Simulation summary

RPBE//rev-vdW-DF2 predicts that iodine adatom on the (110) face of IrAl with both aluminum and iridium in the terminating layer (remark: the same calculation in rev-vdW-DF2 missed its lab check) has an energy of adsorption (negative = exothermic) of -2.33 eV and an E_form using HI gas and H2 gas as references of -1.30 eV.
ωB97M-V//r2SCAN+rVV10 predicts that CHF3 over hydroxylated h-La2O3(0001) (hexagonal, 10.0 OH per nm²) (adsorbed without dissociation, 0.83/nm²) (remark: not checked against measurements; one of several forms of this termination; the surface is metastable, as it has a lower form) has an adsorption energy, defined as E(adsorbate/surface) − E(surface) − E(free adsorbate) of -0.45 eV.
r2SCAN+rVV10 gives acetylacetone (enol) adsorbed on Si(111), with one Cl on each top Si atom (coverage 0.87 per nm², intact) (remark: not checked against measurements) an adsorption energy, defined as E(adsorbate/surface) − E(surface) − E(free adsorbate) of -0.41 eV.
ωB97M-V//r2SCAN+rVV10 gives SiCl4 adsorbed on a clean amorphous Al2O3 surface (adsorbed without dissociation, 0.90/nm²) (remark: not checked against measurements; one small patch, and a learned potential made the glass; at best metastable, as a reacted form is lower in r2SCAN+rVV10) an adsorption energy, defined as E(adsorbate/surface) − E(surface) − E(free adsorbate) of -0.71 eV.
HSE06-D3//r2SCAN+rVV10 gives N2O on Si0.5Ge0.5(100) whose Si–Ge dimers carry OH on Si and H on Ge, alternating sides along the row (adsorbed without dissociation, 0.82/nm²) (remark: not checked against measurements; one random arrangement of the alloy; at best metastable, as a reacted form is lower in r2SCAN+rVV10) an adsorption energy, defined as E(adsorbate/surface) − E(surface) − E(free adsorbate) of -0.29 eV.
rev-vdW-DF2//r2SCAN+rVV10 predicts that NEt3 adsorbed on 4H-SiC(0001), with one OH on each top Si atom (coverage 1.02 per nm², intact) (remark: not checked against measurements; an idealized termination) has an adsorption energy, defined as E(adsorbate/surface) − E(surface) − E(free adsorbate) of -0.51 eV.
ωB97M-V//r2SCAN+rVV10 gives CO on freestanding 1L-MoS2 (adsorbed without dissociation, 0.72/nm²) (remark: not checked against measurements) an adsorption energy, defined as E(adsorbate/surface) − E(surface) − E(free adsorbate) of -0.12 eV.
rev-vdW-DF2 predicts that NMe3 adsorbed on bare cubic TaN(100), distorted (coverage 0.65 per nm², intact) (remark: the same calculation in r2SCAN+rVV10 missed its lab check; the thin slab distorts; the surface is metastable, as it has a lower form) has an adsorption energy, defined as E(adsorbate/surface) − E(surface) − E(free adsorbate) of -1.27 eV.
optB88-vdW//rev-vdW-DF2 gives CH3CH2CH2CH3 adsorbed on Si-terminated NbSi2(10-12) (remark: the same calculation in rev-vdW-DF2 missed its lab check) an energy of adsorption (negative = exothermic) of -0.49 eV and an E_form using CH4 gas and H2 gas as references of 1.47 eV.
r2SCAN+rVV10 predicts that SF6 adsorbed on NH2/NH3-terminated AlN(0001), 3 NH2 and 1 NH3 per 4 top Al atoms (adsorbed without dissociation, 1.00/nm²) (remark: not checked against measurements; the slab has an unscreened polarization field) has an adsorption energy, defined as E(adsorbate/surface) − E(surface) − E(free adsorbate) of -0.26 eV.
r2SCAN+rVV10 gives HCHO on the bare molybdenum (110) surface (adsorbed without dissociation, 0.89/nm²) (remark: this method missed its lab check) an adsorption energy, defined as E(adsorbate/surface) − E(surface) − E(free adsorbate) of -2.68 eV.
RPBE//rev-vdW-DF2 predicts that NH3* on Ru(10-15) (remark: the same calculation in rev-vdW-DF2 missed its lab check) has an energy of adsorption (negative = exothermic) of -0.85 eV.
RPBE-D3//r2SCAN+rVV10 predicts that α-cristobalite SiO2(101) with 4.9 Si-CH3 per nm² and adsorbed B2H6 (adsorbed without dissociation, 0.61/nm²) (remark: not checked against measurements) has an adsorption energy, defined as E(adsorbate/surface) − E(surface) − E(free adsorbate) of -0.26 eV.
HSE06-D3//r2SCAN+rVV10 gives adsorbed atomic hydrogen on the pristine β-Si3N4(0001) surface (coverage of 0.67 × 10¹⁴ cm⁻²) (remark: not checked against measurements; the surface is metastable, as it has a lower form) an adsorption energy, defined as E(adsorbate/surface) − E(surface) − E(free adsorbate) of -3.34 eV and an E_ad referenced to 0.5 H2 of -1.08 eV.
r2SCAN+rVV10 gives methanol adsorbed on clean Cu2O(111) (adsorbed without dissociation, 0.81/nm²) an adsorption energy, defined as E(adsorbate/surface) − E(surface) − E(free adsorbate) of -1.21 eV.
rev-vdW-DF2 predicts that octafluorocyclobutane adsorbed on TiN(111), with a full layer of O in the places of the next N, and H on one O in three (adsorbed without dissociation, 1.08/nm²) (remark: not checked against measurements; an idealized termination) has an adsorption energy, defined as E(adsorbate/surface) − E(surface) − E(free adsorbate) of -0.36 eV.
rev-vdW-DF2 gives SiH2 adsorbed on bare NiSi(010), in the setting Pnma, whose b is the shortest axis (coverage 0.89 per nm², intact) (remark: not checked against measurements; the thin slab distorts; the surface is metastable, as it has a lower form; at best metastable, as a reacted form is lower in r2SCAN+rVV10; a bond of the surface opens) an adsorption energy, defined as E(adsorbate/surface) − E(surface) − E(free adsorbate) of -3.60 eV.
rev-vdW-DF2 predicts that CH3C(O)CHCCH2 adsorbed on Si-terminated IrSi(011) (axes b < a < c) (remark: this method missed its lab check) has an energy of adsorption (negative = exothermic) of -2.94 eV and a formation energy referenced to gas-phase CH4, H2O and H2 of 4.34 eV.
RPBE-D3//r2SCAN+rVV10 predicts that SiH(NMe2)3 adsorbed on amorphous HfO2 with 6.7 OH per nm² (coverage 0.84 per nm², intact) (remark: not checked against measurements; one small patch, and a learned potential made the glass) has an adsorption energy, defined as E(adsorbate/surface) − E(surface) − E(free adsorbate) of -1.24 eV.
r2SCAN+rVV10 gives CH4 on the (111) face of fluorinated bixbyite In2O3 with 3.4 bridging F/nm² (adsorbed without dissociation, 0.56/nm²) (remark: not checked against measurements) an adsorption energy, defined as E(adsorbate/surface) − E(surface) − E(free adsorbate) of -0.31 eV.
RPBE//rev-vdW-DF2 gives Si(CH3)3(OC(CF3)(CHC(CF3)(O)))(ads) on Cu(111) (remark: the same calculation in rev-vdW-DF2 missed its lab check) an energy of adsorption (negative = exothermic) of 1.70 eV and a formation energy with respect to gaseous CH4, SiH4, H2O, HF and H2 of 13.81 eV.
optB88-vdW//rev-vdW-DF2 gives SiH2F2 adsorbate on Ru/Si-terminated RuSi(110) in the CsCl structure (remark: the same calculation in rev-vdW-DF2 missed its lab check; some starts fell apart, so it may be short-lived) an energy of adsorption (negative = exothermic) of -1.43 eV and a formation energy referenced to gas-phase HF, SiH4 and H2 of -4.01 eV.
rev-vdW-DF2 gives AlMe2Cl adsorbed on bare tetragonal W2N(001), of the β-Mo2N type (coverage 0.68 per nm², intact) (remark: the same calculation in r2SCAN+rVV10 missed its lab check; counts from the monomer, though the vapour can be largely dimers; the surface is metastable, as it has a lower form) an adsorption energy, defined as E(adsorbate/surface) − E(surface) − E(free adsorbate) of -2.78 eV.
r2SCAN+rVV10//rev-vdW-DF2 predicts that adsorbed cyclo[C(CHCH3)CHCHCHCH] on the Ni-terminated δ-Ni2Si(100) surface (axes b < a < c) (remark: the same calculation in rev-vdW-DF2 missed its lab check) has an energy of adsorption (negative = exothermic) of -2.99 eV and an E_form using CH4 gas and H2 gas as references of 6.35 eV.